At the r²SCAN+rVV10//rev-vdW-DF2 level, the reaction N2H4* → NH2NH* + H* on Ru(0001) precovered with 0.6 cymene per nm² (1.59 nm² cell, cymene: p-cymene) (remark: the same calculation in rev-vdW-DF2 missed its lab check on clean surfaces' barriers) shows an activation energy from the adsorbed reactant of 0.92 eV and a reverse Ea relative to isolated adsorbed products of 1.78 eV.
At the optB88-vdW//rev-vdW-DF2 level, the surface reaction SiHOC(CF3)(CHC(CF3)(O))(ads) → hfac(ads) + SiH(ads) on Rh(211) (hfac: hexafluoroacetylacetonate) (remark: the same calculation in rev-vdW-DF2 missed its lab check; a lower path, on which other bonds change too, may exist; the saddle is mainly another motion than the bond's breaking) shows an activation energy from the adsorbed reactant of 1.06 eV.
At the optB88-vdW//rev-vdW-DF2 level, the decomposition of surface-bound CO2 to surface-bound CO and oxygen adatom on Mo(111) (remark: the same calculation in rev-vdW-DF2 missed its lab check) shows an activation energy from the adsorbed reactant of 0.66 eV and a TS energy vs. gas-phase reactant of -1.37 eV.